DFT results

[PBEsol+DMFT at 600 K, paramagnetic] VTiN2 (No. 141), double counting: following, bands: pbesol, kelvin: 600: paramagnetic DMFT band gap = 0.0 eV, maximum persistent local magnetic moment along one axis in the paramagnetic state (DMFT) = 1.90 μ_B, largest instantaneous local magnetic moment along one axis from DMFT = 2.37 μ_B
[r2SCAN+U] NiBiO3 (No. 146): rigidity modulus = 60 GPa, Young's modulus E = 158 GPa
[r2SCAN] Zr3MgSrCN4(0001) slab (No. 160): E_surf = 1.6 J m-2
[r2SCAN] Pt3Y2Si (No. 194): magnetic moment = 0.0 μB per atom